Crystal	Case	Functional	Remark	E_th (thermochemical, 0 K) [eV]
gas-phase dissociative ionization e⁻ + InH3(py) → InH3 + pyridine⁺ + 2 e⁻	py: pyridine	ωB97M-V//ωB97X-D3(BJ)	not checked against measurements	9.92